## CsCN₃O₆ [P2₁/c]
r²SCAN results
mean Bader basin volume V_Bader of Cs: 35.6 Å³
mean Bader basin volume V_Bader of C: 7.0 Å³
mean Bader basin volume V_Bader of N: 7.0 Å³
mean Bader basin volume V_Bader of O: 16.0 Å³

## intermetallic ScAgZn [P6₃/mmc]
r²SCAN results
mean Bader basin volume V_Bader of Sc: 12.0 Å³
mean Bader basin volume V_Bader of Ag: 24.0 Å³
mean Bader basin volume V_Bader of Zn: 18.2 Å³

## intermetallic Ba₃In₄Bi₄ [Immm]
r2SCAN+rVV10 results
mean Bader basin volume V_Bader of Ba: 30.1 Å³
mean Bader basin volume V_Bader of In: 30.7 Å³
mean Bader basin volume V_Bader of Bi: 43.2 Å³

## DyPtAs (dysprosium platinum arsenide) [P6₃/mmc]
r²SCAN results
mean Bader basin volume V_Bader of Dy: 15.8 Å³
mean Bader basin volume V_Bader of Pt: 23.4 Å³
mean Bader basin volume V_Bader of As: 20.8 Å³

## Mo2Ga5 [P4/mbm]
r²SCAN results
mean Bader basin volume V_Bader of Mo: 16.0 Å³
mean Bader basin volume V_Bader of Ga: 15.8 Å³

## intermetallic Ho₂Zn₁₇ [R-3m]
r²SCAN results
mean Bader basin volume V_Bader of Ho: 17.2 Å³
mean Bader basin volume V_Bader of Zn: 15.1 Å³

## RbCeTeSe [R3m]
r2SCAN+rVV10 results
mean Bader basin volume V_Bader of Rb: 29.6 Å³
mean Bader basin volume V_Bader of Ce: 22.5 Å³
mean Bader basin volume V_Bader of Te: 50.3 Å³
mean Bader basin volume V_Bader of Se: 42.2 Å³

## Hf₆BSb₂ [P-62m]
r²SCAN results
mean Bader basin volume V_Bader of Hf: 17.3 Å³
mean Bader basin volume V_Bader of B: 16.3 Å³
mean Bader basin volume V_Bader of Sb: 28.6 Å³

## La₂RhPd₃As₄ (lanthanum rhodium palladium arsenide) [P-4m2]
r²SCAN results
mean Bader basin volume V_Bader of La: 21.5 Å³
mean Bader basin volume V_Bader of Rh: 19.2 Å³
mean Bader basin volume V_Bader of Pd: 18.6 Å³
mean Bader basin volume V_Bader of As: 19.1 Å³

## C₁₄H₂₂N₂NiO₄S₄ [P-1]
r2SCAN+rVV10 results
mean Bader basin volume V_Bader of N: 10.3 Å³
mean Bader basin volume V_Bader of H: 5.7 Å³
mean Bader basin volume V_Bader of Ni: 12.3 Å³
mean Bader basin volume V_Bader of C: 7.7 Å³
mean Bader basin volume V_Bader of O: 17.8 Å³
mean Bader basin volume V_Bader of S: 26.8 Å³

## CaV₃Sb₄ (calcium vanadium antimonide) [Fmmm]
r²SCAN results
mean Bader basin volume V_Bader of Ca: 14.4 Å³
mean Bader basin volume V_Bader of V: 12.6 Å³
mean Bader basin volume V_Bader of Sb: 30.1 Å³

## Y4BiSbSe2 [P2/m]
r2SCAN+rVV10 results
mean Bader basin volume V_Bader of Y: 16.6 Å³
mean Bader basin volume V_Bader of Bi: 41.5 Å³
mean Bader basin volume V_Bader of Sb: 40.5 Å³
mean Bader basin volume V_Bader of Se: 33.3 Å³

## C₃₀H₂₆N₄S₄ [P-1]
r2SCAN+rVV10 results
mean Bader basin volume V_Bader of C: 10.3 Å³
mean Bader basin volume V_Bader of H: 6.0 Å³
mean Bader basin volume V_Bader of N: 14.8 Å³
mean Bader basin volume V_Bader of S: 25.5 Å³

## Sc6PtZn3 [P21/m]
r²SCAN results
mean Bader basin volume V_Bader of Sc: 13.1 Å³
mean Bader basin volume V_Bader of Pt: 33.3 Å³
mean Bader basin volume V_Bader of Zn: 27.4 Å³

## Nb₂S (niobium sulfide) [P4/nmm]
r2SCAN+rVV10 results
mean Bader basin volume V_Bader of Nb: 16.0 Å³
mean Bader basin volume V_Bader of S: 19.5 Å³

## KNO [C2/m]
r²SCAN results
mean Bader basin volume V_Bader of K: 19.1 Å³
mean Bader basin volume V_Bader of N: 11.6 Å³
mean Bader basin volume V_Bader of O: 16.1 Å³

## SrCu(SeO₄)₂ [P-1]
r2SCAN+U results
mean Bader basin volume V_Bader of Sr: 17.7 Å³
mean Bader basin volume V_Bader of Cu: 9.1 Å³
mean Bader basin volume V_Bader of Se: 8.1 Å³
mean Bader basin volume V_Bader of O: 13.9 Å³

## intermetallic SrY₂Mg₃ [P4/mmm]
r²SCAN results
mean Bader basin volume V_Bader of Sr: 24.8 Å³
mean Bader basin volume V_Bader of Y: 24.8 Å³
mean Bader basin volume V_Bader of Mg: 36.2 Å³

## Na3Ce2CrS6 [C2/m]
r²SCAN results
mean Bader basin volume V_Bader of Na: 9.6 Å³
mean Bader basin volume V_Bader of Ce: 20.1 Å³
mean Bader basin volume V_Bader of Cr: 10.7 Å³
mean Bader basin volume V_Bader of S: 32.1 Å³

## CuInZrTe3 [Cmcm]
r2SCAN+rVV10 results
mean Bader basin volume V_Bader of Cu: 15.0 Å³
mean Bader basin volume V_Bader of In: 25.9 Å³
mean Bader basin volume V_Bader of Zr: 15.2 Å³
mean Bader basin volume V_Bader of Te: 35.2 Å³

## intermetallic Ca₄Pt₃Bi₈ [P-4m2]
r2SCAN+rVV10 results
mean Bader basin volume V_Bader of Ca: 14.4 Å³
mean Bader basin volume V_Bader of Pt: 25.5 Å³
mean Bader basin volume V_Bader of Bi: 34.1 Å³

## intermetallic Re₄Al₁₁ [P-1]
r²SCAN results
mean Bader basin volume V_Bader of Re: 37.1 Å³
mean Bader basin volume V_Bader of Al: 7.0 Å³

## intermetallic HfNbAu [P4/nmm]
r²SCAN results
mean Bader basin volume V_Bader of Hf: 15.2 Å³
mean Bader basin volume V_Bader of Nb: 19.8 Å³
mean Bader basin volume V_Bader of Au: 21.6 Å³

## Rb₂CmF₆ [P-62m]
r²SCAN results
mean Bader basin volume V_Bader of Rb: 23.9 Å³
average Bader volume of Cm: 14.4 Å³
mean Bader basin volume V_Bader of F: 14.3 Å³

## Sr2BeHfS5 [Cmc21]
r²SCAN results
mean Bader basin volume V_Bader of Sr: 18.3 Å³
mean Bader basin volume V_Bader of Be: 2.2 Å³
mean Bader basin volume V_Bader of Hf: 12.3 Å³
mean Bader basin volume V_Bader of S: 29.5 Å³

## LiCaPO4 [P31c]
r²SCAN results
mean Bader basin volume V_Bader of Li: 3.0 Å³
mean Bader basin volume V_Bader of Ca: 12.1 Å³
mean Bader basin volume V_Bader of P: 2.8 Å³
mean Bader basin volume V_Bader of O: 15.8 Å³

## Zn₃(BO₃)₂ [C2/c]
r²SCAN results
mean Bader basin volume V_Bader of Zn: 10.5 Å³
mean Bader basin volume V_Bader of B: 1.5 Å³
mean Bader basin volume V_Bader of O: 14.6 Å³

## SrLaFe₂O₆ (strontium lanthanum iron oxide) [P2₁/m]
r2SCAN+U results
mean Bader basin volume V_Bader of Sr: 15.5 Å³
mean Bader basin volume V_Bader of La: 17.2 Å³
mean Bader basin volume V_Bader of Fe: 6.9 Å³
mean Bader basin volume V_Bader of O: 11.9 Å³

## intermetallic CoIn₂ [P4/mmm]
r²SCAN results
mean Bader basin volume V_Bader of Co: 14.5 Å³
mean Bader basin volume V_Bader of In: 22.1 Å³

## SrZnSi (strontium zinc silicide) [P-6m2]
r²SCAN results
mean Bader basin volume V_Bader of Sr: 20.1 Å³
mean Bader basin volume V_Bader of Zn: 21.8 Å³
mean Bader basin volume V_Bader of Si: 29.9 Å³

## CeZr₂GeO₈ [I-42m]
r²SCAN results
mean Bader basin volume V_Bader of Ce: 14.4 Å³
mean Bader basin volume V_Bader of Zr: 10.2 Å³
mean Bader basin volume V_Bader of Ge: 7.0 Å³
mean Bader basin volume V_Bader of O: 12.4 Å³

## intermetallic La₃AuGa₂ [P4/mmm]
r²SCAN results
mean Bader basin volume V_Bader of La: 24.1 Å³
mean Bader basin volume V_Bader of Au: 30.6 Å³
mean Bader basin volume V_Bader of Ga: 29.1 Å³